* α-GeTe (space group R3m), -0.8% biaxial strain in the (10-10) plane: r2SCAN0 computed smallest direct gap 1.623 eV
* AsGa2Sb (space group Cm, no. 8), -1.5% [100] uniaxial strain: CAM-B3LYP computed smallest direct gap 3.002 eV; vs expt.: unstrained GaAs0.5Sb0.5 (alloy, F-43m): band gap = 0.81 eV
* Cs2PdS2 (space group Immm, no. 71): DFT-HSE06 computed smallest direct gap 2.634 eV, hole mass (harmonic mean over directions) 1.243 m_e
* gallium(II) sulfide (space group Pnnm, no. 58): r2SCAN0 computed smallest direct gap 3.695 eV; vs expt.: GaS (hexagonal layered, P63/mmc): smallest direct gap = 3.1 eV
* PtS6SnTi (space group R3, no. 146), at 2 GPa: r2SCAN0 computed smallest direct gap 2.425 eV
* wurtzite AlAs (space group P63mc), +2.4% uniaxial strain along [0001]: QSGW computed smallest direct gap 3.085 eV; vs expt.: unstrained AlAs (F-43m): smallest direct gap = 3.0 eV (298 K)
* Cd4MgSe2Te3 (space group I-4m2, no. 119): DFT-HSE06 computed smallest direct gap 1.587 eV, hole mass (harmonic mean over directions) 0.301 m_e
* ThSe2Cl2 (space group C2/m), +1.5% biaxial strain in the (001) plane: DD-r2SCANH computed smallest direct gap 2.770 eV
* Cu3VSe3Te (space group R3m), on the lattice of Cu3NbSe3Te: AM05+U computed smallest direct gap 1.296 eV
* CuCdAlS3 (space group Cm): DFT-HSE06 computed smallest direct gap 1.948 eV
* lithium tetrafluoroborate (space group Cmcm, no. 63): r2SCAN-L computed smallest direct gap 8.848 eV
* Cs3KSe2 (space group P-4m2, no. 115): DFT-HSE06 computed smallest direct gap 2.652 eV
* Ba4O3 (space group P-43m, no. 215), ε_biax = +3.6% in the (111) plane: DFT-HSE06 computed smallest direct gap 0.665 eV, energy relative to the unstrained cell 13.49 meV/atom, mean in-plane stress, positive in tension 1.821 GPa
* LiHfNO (space group Pmmn): TPSSh computed smallest direct gap 2.775 eV
* LiSe2Y (space group P4/mmm, no. 123), in the unit cell of LiYS2: DFT-HSE06 computed smallest direct gap 0.756 eV
* Ag4F5Li (space group I4/m, no. 87): r2SCANh computed smallest direct gap 1.572 eV